Computed values

Formula & Symmetry & Theory & Average atomic volume calculated with a machine-learning force field (MLFF) [Å³ per atom] & MLIP formation energy [eV/atom] & Energy above competing phases from a machine-learned potential [meV per atom] \\
\hline
Zn$_{2}$CaO$_{3}$ & Cmc2$_{1}$ & the learned potential PET-MAD, at its own relaxed structure and not DFT's & 13.28 & -2.205 & 40 \\
W$_{2}$TaC & I4/mmm & the learned potential PET-MAD, at its own relaxed structure and not DFT's & 13.96 & -0.234 & 107 \\